We ran DFT-HSE06 on GaIn3N4 [P-43m] and found that its calculated smallest direct gap is 0.805 eV.
We ran revPBE+D3(BJ) on rhombohedral ordered Na0.5Li0.5BiO3 [R3] and found that its calculated smallest direct gap is 0.682 eV.
When ZrS2 [P42/nmc] is calculated with vdW-DF-cx, the calculated smallest direct gap is 0.795 eV.
When rhombohedral ordered SnS0.5Se0.5 [R-3m] (keeping the Ge2SSe lattice) is calculated with optB88-vdW (remark: doubtful: the k-points may have missed a band edge, or a crossing of bands), the calculated smallest direct gap is 0.373 eV.
We ran GFN1-xTB (tight binding) on orthorhombic ordered Si0.125Ge0.875 [Pmm2] (remark: doubtful: the gap is so narrow that the bands may be crossed or inverted) and found that its calculated smallest direct gap is 0.132 eV.
We ran DFT-PBE on rock-salt AgCl [Fm-3m] (+3% biaxial strain in the (110) plane, other dimensions held) and found that its calculated smallest direct gap is 2.705 eV. As measured, unstrained AgCl (Fm-3m) has a smallest direct gap of 5.15 eV.
When WMoTe4 [Cm] (+2% biaxial strain in the (100) plane) is calculated with DFT (LDA), the calculated smallest direct gap is 0.906 eV.
We ran PBE0@PBE on 6H-silicon carbide (initially P63mc, polymorph 2) and found that its calculated smallest direct gap is 4.835 eV. In the lab, SiC (cubic, F-43m) shows a smallest direct gap of 6.0 eV (300 K).
We ran DFT-PBE on NaAgCl2 [P4/mmm] (+0.8% biaxial strain in the (110) plane) and found that its calculated smallest direct gap is 3.086 eV.
We ran GFN1-xTB (tight binding) on W4SSe7 [Pm] (+1% biaxial strain in the (001) plane, other dimensions held) and found that its calculated smallest direct gap is 1.605 eV.
When monoclinic aluminum niobate [C2/m] (-1.5% (001) biaxial strain) is calculated with DFT-PBEsol, the calculated smallest direct gap is 3.760 eV.
We ran PBE0@PBE on Bi2SiWO8 [Pm] and found that its calculated smallest direct gap is 4.133 eV.